First-principles data

compound & symmetry & case & theory & remark & result \\
\hline
O vacancy close to the Si(001)/Al₂O₃ interface & - & 0.2 Å into the amorphous Al2O3 from interface 1, the upper (001) face of Si against Al2O3, total charge 0, reaction: among the atoms of the O vacancy + H2, a step that breaks Si-Si, Al-O, O-Al, O-Al and H-H and forms Si-H, Si-H, Si-H and Al-H & RPBE + transition-state theory with a kT/h prefactor & one path at one site in one model; a more direct path may be much lower; not checked against measurements & order of magnitude, log10(k/s⁻¹), of the forward rate with zero-point vibrational energy correction at 125 °C -8.1; order of magnitude, log10(k/s⁻¹), of the forward rate with zero-point vibrational energy correction at 400 °C 0.7; log10 k_−1 (k_−1 in s⁻¹, reverse step, ZPE-corrected) at 125 °C 0.4; log10 k_−1 (k_−1 in s⁻¹, reverse step, ZPE-corrected) at 400 °C 5.7 \\
amorphous form of InGaZnO₄ & - & O atom (bonded to 2 Ga and 2 Zn; to 2 Ga and 1 Zn without the defect; 3.80 Å from the defect) at interstitial H (charge +1; as a hydroxyl; nearest metals Zn at 2.3 Å, Zn at 2.6 Å, Zn at 2.6 Å, Zn at 2.7 Å and Ga at 2.8 Å) & r2SCAN meta-GGA & not checked against measurements; a learned potential made the glass; without the cell's charged background, about 0.2 eV higher per unit of positive charge; with the core hole its sign may differ & initial-state O 1s core-level binding energy shift relative to the O average in the defect-free film 0.93 eV; O 1s binding energy shift in the initial-state approximation, relative to the same atom without the defect 0.72 eV \\
HfO₂ (polar orthorhombic Pca2₁) doped with Al on 18.8% of the cation sublattice and charge-balanced by vacancies on 4.69% of O sites & - & stress-free, one quasi-random Hf26Al6O61 cell, single domain, axis 1 the long one and 3 along the polarization as counted from fluorite & r²SCAN+rVV10 & not checked against measurements; the polar phase is strongly distorted; uncertain, as one strain is very soft & piezoelectric strain coefficient d33 -14.7 pm/V; piezoelectric strain coefficient d31 -10.4 pm/V; piezoelectric strain coefficient d32 2.1 pm/V; piezoelectric strain coefficient d15 -13.6 pm/V; piezoelectric strain coefficient d24 11.4 pm/V \\
regular network In-O bond near the interface of a-InGaZnO₄ with an a-Al₂O₃ overlayer & - & 3.3 Å into the amorphous InGaZnO4 from interface 2, total charge 0, reaction: In-O + H2O → In-OH + H-O & HISS & one path at one site in one model; may include a change elsewhere in the stack; the products have a lower arrangement; not checked against measurements & formation energy of the final state from the neutral site and gas-phase H₂O 0.27 eV \\
thermal atomic layer deposition of Ru on Ru(0001) using RuH₂(PF₃)₄, O₃ and H₂, pulsed in that order & - & doses: 10 Pa for 2 s then 100 Pa for 10 s then 100 Pa for 10 s, with 5 s purges & a mean-field microkinetic model on optB88-vdW//rev-vdW-DF2 (worse than guessing on published processes) & this model missed its lab check; near this end, growth that counts as self-limited may still rise with the dose & onset temperature of the ALD window in a scan from 50 to 400 °C 350 °C; T_max of the ALD window (temperature scan from 50 to 400 °C) 400 °C \\
Pt₃Ga & P4/mbm, no. 127 & r2SCAN structure & r²SCAN + Boltzmann transport with a constant mean free path & this method missed its lab check; the mean Hall coefficient's sign depends on the scattering that is assumed; the bands' parts of the mean Hall coefficient nearly cancel, so unequal scattering could change even its sign & ordinary low-field Hall coefficient R_H for B ∥ a at 295 K (negative for electrons) -2.33 ×10⁻¹⁰ m³/C; low-field ordinary Hall coefficient R_H at 295 K for B ∥ c 0.318 ×10⁻¹⁰ m³/C; direction-averaged ordinary low-field Hall coefficient R_H at 295 K (negative for electrons) -1.45 ×10⁻¹⁰ m³/C \\
gaseous SeHF⁻ & - & doublet, anion of: fluorohydridoselenium & ωB97X-D3(BJ) & - & Se–H interatomic distance 1.461 angstrom; Se–F interatomic distance 2.279 angstrom; F–Se–H angle 82 degrees \\
gaseous ZrMe2⁺ & - & doublet, cation of: dimethylzirconium & ωB97X-D3(BJ) & - & Zr Hirshfeld charge 1.08 e; Hirshfeld charge on each CH3 ligand -0.04 e; unpaired spin population on zirconium from Hirshfeld analysis 0.95; Hirshfeld fragment spin population per methyl ligand 0.02 \\
NH₃-aided reaction of SiF₃-NHSiH₃ (SiN cluster model) with liquid water to break the Si-N bond & - & 3 further explicit waters, etchant at 1 mol/L, associative path & PBE0-D3(BJ)/SMD//B3LYP-D4 & this method missed its lab check; the change with temperature is unreliable; ωB97M-V's Si-N barriers are far below those from measured etch rates & log10 of the pseudo-first-order Eyring rate constant per bond in s⁻¹ at 80 °C and 1 mol/L etchant 7.2 \\
the coincidence interface of IrAl(110) with Ta-terminated WC-type TaN(0001) & - & matched at 9:16 surface cells, rotated by 5.9°, TaN strained by -0.4% and -4.2% & r2SCAN meta-GGA & this method missed its lab check; an idealized interface; the partner is strained, as a thick film wouldn't be; its electronic or magnetic state is unsure & work of adhesion 4.76 J m⁻² \\
silicon (Si) & - & interstitial C, charge +1, C2v symmetry, local vibrational mode: the 2nd highest of 2 & r2SCAN meta-GGA & - & vibrational frequency in the harmonic approximation 856 cm-1; harmonic vibrational frequency (64-site supercell) 864 cm-1; vibrational frequency in the harmonic approximation with the defect's C labelled as ¹³C rather than ¹²C 829 cm-1 \\
O₂* on Ir(111) at an EtCp precoverage of 1.9 nm⁻² & - & 1.61 nm² cell & rev-vdW-DF2 & this method missed its lab check on clean surfaces; the clean surface's cell may differ in width & shift in adsorption energy vs. the clean surface (positive if weaker) -0.10 eV \\
amorphous AlN & - & one Kr atom, at one cell's lowest site, centred 1.98 Å from the nearest atom of the undisturbed glass, closest contact Kr to N 2.63 Å & r²SCAN+rVV10 & not checked against measurements; a learned potential made the glass; bonds of the glass change & dissolution energy (referenced to the free gas, negative if favorable) 3.23 eV; ΔZPE of dissolution 0.03 eV \\
amorphous Ga-Zn oxide (Ga:Zn = 1:5) & - & Zn atom (bonded to 3 O; to 4 O without the defect; 1.73 Å from the defect) at an O vacancy (charge 0; the missing O was bonded to 4 Zn; nearest metals Zn at 1.6 Å, Zn at 1.7 Å, Zn at 1.7 Å, Zn at 1.9 Å and Zn at 3.7 Å) & LAK on r²SCAN geometries & such values missed their lab check; a learned potential made the glass & ⁶⁷Zn quadrupole coupling C_Q (eQV_zz/h) 18.5 MHz \\
single Ga_Si defect 2.7 Å beneath the Si-terminated IrSi(011) surface & - & axes b < a < c & RPBE on rescaled rev-vdW-DF2 geometries & the same calculation in rev-vdW-DF2 missed its lab check on pure metals & formation energy of substitutional Ga at the Si site relative to GaH₃(g) − 3/2 H₂(g) and Si(s) -0.33 eV; ΔE_seg (this site minus the equivalent site at 4.5 Å depth) -0.11 eV \\
free-standing HfO₂ slab (parent phase: tetragonal P42/nmc, orientation: (101), cation layers: 5) & - & indexed on a 3.6 × 3.6 × 5.2 Å cell, with 4 × (O added as a peroxide) on each face per 45 Å² cell & PBEsol on r²SCAN+rVV10 geometries & not checked against measurements & parent bulk phase energy with the monoclinic (P21/c) bulk set to zero 134.8 meV per cation \\
gas-phase dissociative electron attachment e⁻ + Mo(EtCp) → Mo⁻ + EtCp & - & - & B2GP-PLYP-D3(BJ)//ωB97X-D3(BJ) & not checked against measurements & reaction threshold energy from thermochemistry at 0 K 1.84 eV \\
amorphous Si₄O₅N₂ network & - & reaction Si-N + HF → Si-F + H-N of one molecule with one Si-N bond, at one 1.71 Å bond picked as typical, with the attacked Si bonded to 1 O and 3 N, and the leaving N to 3 Si at angles of 113° and 119° to the bond, at the transition state & r²SCAN+rVV10 & a learned potential made the glass; the attacked bond doesn't fully break & atoms-in-molecules (AIM) charge on the Si undergoing attack 3.14 e; atoms-in-molecules (AIM) net charge of the leaving nitrogen -2.19 e; Bader charge on the F atom of the molecule -0.79 e; QTAIM charge of the transferred H atom 0.59 e \\
*SiClF → *SiCl + *F on Mo₃Si(110) (Si-terminated) & - & - & RPBE//rev-vdW-DF2 & - & E_TS − E_IS, with the adsorbed reactant as initial state 0.56 eV \\
amorphous SiO₂ surface bearing 4.1 OH groups per nm² & - & reaction O-H* + MoCl5 → O-MoCl4* + HCl at a full inhibitor layer of dichlorodimethylsilane (bound by SiMe2Cl2 + H* → SiC2H6Cl* + HCl; 2.8 per nm²), less one molecule per cell,, 1.45 nm² cell, gas at 10 Pa & transition-state theory on r²SCAN+rVV10 & not checked against measurements; one patch of a glass that a learned potential made; the slab has a lower form; with estimated vibrations & log10 of the net rate per site in s⁻¹ at 250 °C, for this reaction in the absence of competing ones -3.2; log10 of the net rate per site in s⁻¹ at 400 °C, for this reaction in the absence of competing ones -2.8; log10 of the net rate per site in s⁻¹ at 550 °C, for this reaction in the absence of competing ones -2.4 \\
t-Hf₀.₅Zr₀.₅O₂ (P42/nmc) with 6.25% N on the anion sites and 3.12% compensating O vacancies (per O site) & - & stress-free, one quasi-random Hf16Zr16O58N4 cell & r²SCAN+rVV10 & not checked against measurements & shortest pseudocubic lattice parameter 5.079 angstrom; length of the middle pseudocubic axis 5.080 angstrom; maximum pseudocubic lattice parameter 5.144 angstrom \\
gas-phase EI fragmentation LuH₃ + e⁻ → [LuH₂]⁺ + H + 2e⁻ & - & - & r²SCAN-D4//ωB97X-D3(BJ) & not checked against measurements & reaction threshold energy from thermochemistry at 0 K 9.48 eV \\
a free-standing (111) film of 5 cation layers cut from polar orthorhombic (Pca21) ZrO2 & - & polar axis c, with 1 NH3 taken up on each face per 46 Å² cell & LDA on r²SCAN+rVV10 geometries & not checked against measurements & parent bulk phase energy with the monoclinic (P21/c) bulk set to zero 40.1 meV per cation \\
reaction Ru(EtCp)* → Ru* + (EtCp)* on Ru/Si-terminated CsCl-type RuSi(110) & - & - & harmonic transition-state theory on r²SCAN+rVV10//rev-vdW-DF2 & the same calculation in rev-vdW-DF2 missed its lab check on barriers & log10 of the rate constant of the forward reaction in s⁻¹ at 200 °C -12.1; log10 of the rate constant of the forward reaction in s⁻¹ at 300 °C -7.8; log10 of the rate constant of the forward reaction in s⁻¹ at 400 °C -4.7; 300 °C reverse rate constant per site at unit coverages, log10(k/s⁻¹) 6.9 \\
the gas-phase ion-pair formation e⁻ + Al(tBu)2 → Al(tBu)⁺ + tBu⁻ + e⁻ & - & - & r²SCAN-D4//ωB97X-D3(BJ) & not checked against measurements & reaction threshold energy from thermochemistry at 0 K 8.38 eV \\
decomposition of adsorbed HN(CH₃)₂ to adsorbed N(CH₃)₂ and adsorbed H on silicon-terminated tetragonal MoSi₂(112) with 14.5 extra silicon atoms preadsorbed per square nanometer & - & 1.24 nm² cell & optB88-vdW//rev-vdW-DF2 & not checked against measurements; the surface itself rearranges; the layer rearranges into a higher form than its reference, and a lower one may exist; the layer is metastable & reaction energy relative to isolated adsorbed species, without coadsorbate interactions -0.69 eV \\
gaseous WF3Cl & - & name: chlorotrifluorotungsten & ωB97M-V//ωB97X-D3(BJ) & not checked against measurements; a ground state's spin is unsure & ionisation energy (vertical) 9.55 eV; adiabatic ionization energy (AIE) 8.63 eV; EA_v 1.74 eV; EA (adiabatic) 2.38 eV \\
oxygen vacancy point defect in non-crystalline In₂O₃ & - & 180-atom sample no. 3 & HSE06 (relaxed in HSE06) + transition-state theory with r²SCAN prefactors & a learned potential made the glass; not checked against measurements & log10(D [cm²/s]) (q = +2, T = 100 °C) -17.6; log10(D [cm²/s]) (q = +2, T = 200 °C) -14.3; log10(D [cm²/s]) (q = +2, T = 300 °C) -12.2; log10(D [cm²/s]) (q = +2, T = 400 °C) -10.7 \\
corundum (alumina) & - & Ag incorporated on the Al sublattice, charge -2, Ag relaxed off the site & r2SCAN meta-GGA & - & on-site force constant of Ag along the softest direction 5.5 eV/Å²; Ag self-force constant in the principal direction of intermediate stiffness 19.1 eV/Å²; on-site spring constant k_max of silver in the direction of greatest stiffness 19.1 eV/Å² \\
breakup of a free Bi(SiH₃) molecule into atomic bismuth and SiH₃⁻ on electron capture & - & - & B2GP-PLYP-D3(BJ)//ωB97X-D3(BJ) & not checked against measurements & reaction threshold energy from thermochemistry at 0 K 0.77 eV \\
one Mg atom on free-standing monolayer 1T-PtSe2 with two Se vacancies, one in each face and as close as they can be & - & - & HSE06+rVV10 on r²SCAN+rVV10 geometries & the same calculation in r2SCAN+rVV10 missed its lab check & depth of the deepest binding site below the free-atom energy (positive if bound) 3.15 eV; saddle-point energy for passing through, measured from the free-atom limit -2.08 eV; energy at the most stable site relative to an adatom on the pristine sheet -2.34 eV; transition-state energy for passing through the sheet, relative to an adatom on the pristine sheet -1.27 eV \\
amorphous InZnO_x (In/Zn = 1/1) & - & In atom (bonded to 5 O at 2.02 to 2.30 Å) (the lower in coupling of 2 such), defect-free, quenched sample 1 & r²SCAN with semicore states & such values missed their lab check, which had only other elements; a learned potential made the glass; the sign means little, as η is near 1 & ¹¹⁵In NMR quadrupolar coupling parameter C_Q 332 MHz \\